- zinc-blende SiGe [F-43m], at 6 GPa: DFT-LDA volume 20 Å³/atom